formula, symmetry, case, functional, remark, result
LiNi2Ru2CuSi2, P-4m2, -, r2SCAN, -, V/N 11 Å3/atom
(10-11) NaSrP surface, P-62m, -, r2SCAN, may be polar, surface energy σ 0.7 J/m²
(100) Sr4Sn3O10 surface, I4/mmm, -, r2SCAN, -, surface energy σ 1.1 J/m²
(100) Cu4HfTe4 surface, P-43m, -, r2SCAN+rVV10, may be polar, surface energy σ 1.1 J/m²
SiSeS, P2_1/c, -, r2SCAN, -, formation enthalpy -0.6 eV per atom
(105) SrZnBi2 surface, I4/mmm, -, PBEsol, -, surface energy σ 0.5 J/m²
Pd13B2, P-1, -, r2SCAN, -, V/N 14 Å3/atom
BaPd3Zn2, P6/mmm, "neutral barium vacancy defect, Ba-rich regime", r2SCAN, -, formation energy E_f 2.8 eV
(22-1) Cs16MgHg7I8Br24 surface, Cm, -, r2SCAN, -, surface energy σ 0.1 J/m²
TaMoC, C2/m, interstitial C, r2SCAN, -, C–host binding energy for a single guest atom -0.66 eV; ΔV on adding one C atom 4.7 Å³; change in total magnetic moment of the cell on adding one C atom 0.00 Bohr magnetons
Sr17MgCu18P18, P-3m1, (20-21) surface, r2SCAN, -, surface energy σ 1.0 J/m²
Ga3AlO6, R-3, -, r2SCAN, -, elastic shear modulus 115 GPa; modulus of elasticity 296 GPa
Ag2CdSiS4, Pmn2_1, substitutional platinum on the silver site, the study of a defect in HSE06 (with r2SCAN's lattice and size correction), -, "EC − ED (HSE06) 1.62 eV; acceptor transition level of the defect above the valence band maximum (HSE06) 1.24 eV; deepest defect energy level above the VBM or below the CBM, whichever is closer (DFT-HSE06) 0.98 eV"
(100) Ni2Se surface, Cmcm, slab: large, RPBE, -, hydrogen adsorption energy calculated with the RPBE functional -0.63 eV; sulfur adsorption energy calculated with the RPBE functional -2.357 eV; difference in energy of adsorption (H minus S) at the GGA-RPBE level 1.73 eV
Ta2Ni3Ru3, Pmmm, (112) surface, r2SCAN, -, r2SCAN molecular adsorption energy of H2S -1.40 eV
Ba3In2O5Te, P4/mmm, -, r2SCAN, -, calculated Eg 0.2 eV